Computed values

formula & space group & method & average DOS within approximately ±0.4 eV of the Fermi level [states/eV per atom] \\
\hline
RuIr7 & Fm-3m & HSE06 & 0.739 \\